{"formula": "elpasolite K2LiAlH6", "xc": "the Bethe-Salpeter equation for an X-ray absorption spectrum (on r²SCAN's bands)", "σ_abs at the first Li K-edge XAS peak (BSE) [Mb]": 13}